As at the Ga site near the cation-terminated In0.5Ga0.5As(001) interface with Al2O3 on top, 3.1 Å into the In0.5Ga0.5As from interface 1, the upper cation-terminated (001) face of In0.5Ga0.5As against Al2O3 by DFT-HSE06 (remark: one site in one model; the defect moves or rebonds away from this site; this method missed its lab check) => thermodynamic charge-state transition energy (+1/0) from the valence band top of In0.5Ga0.5As 0.43 eV